Computed values

At the r2SCAN meta-GGA level, Ca3Mg2Zn7 in R-3m shows a bulk elastic modulus of 52 GPa.

At the r2SCAN+U level, Ca2NiFeO6 in C2/m shows an electric field gradient Vzz at Ca of -2.00 ×10²¹ V/m², a calcium electric field gradient (EFG) asymmetry parameter of 0.45, a Ca NQCC (absolute value) of 1.97 MHz, a max. NQR freq. (Ca) of 0.413 MHz, an electric field gradient Vzz at Ni of -0.41 ×10²¹ V/m² and a nickel electric field gradient (EFG) asymmetry parameter of 0.36.

At the r2SCAN meta-GGA level, ScMg3In4 in I4/mmm shows a plasma frequency ωp of 5.55 eV, a root-mean-square Fermi velocity of 8.24 ×10⁵ m/s, a ρλ of 14.0 ×10⁻¹⁶ Ω m², an ωp,min of 5.04 eV, a largest principal plasma frequency of 5.79 eV and a figure of merit ρλ along the optimal transport axis of 13.2 ×10⁻¹⁶ Ω m².

According to r2SCAN meta-GGA, HfRuRh2B in P4/mmm has a B NQCC (absolute value) of 0.155 MHz and a max. NQR freq. (B) of 0.077 MHz.

According to r2SCAN+rVV10, Cs3HgBr5 in Pnma has an average QTAIM atomic volume of Cs of 39.1 Å3, an average QTAIM atomic volume of Hg of 24.3 Å3 and an average QTAIM atomic volume of Br of 42.1 Å3.

At the r2SCAN+rVV10 level, Cs2ReBr5F in I4mm shows an electric field gradient Vzz at Cs of 3.25 ×10²¹ V/m², a cesium electric field gradient (EFG) asymmetry parameter of 0.00, a Cs NQCC (absolute value) of 0.269 MHz, a max. NQR freq. (Cs) of 0.058 MHz, an electric field gradient Vzz at Re of -13.7 ×10²¹ V/m² and a rhenium electric field gradient (EFG) asymmetry parameter of 0.00.

According to r2SCAN+U, YbMn(PO4)2 in P-1 has a valence-band separation Ev1 − Ev2 within the VBM spin channel of 0.23 eV.

At the r2SCAN meta-GGA level, Ti2Co3Ge2 in R3m shows a plasma frequency ωp of 1.70 eV, a root-mean-square Fermi velocity of 1.64 ×10⁵ m/s, a ρλ of 29.8 ×10⁻¹⁶ Ω m², an ωp,min of 1.68 eV, a largest principal plasma frequency of 1.71 eV and a figure of merit ρλ along the optimal transport axis of 29.4 ×10⁻¹⁶ Ω m².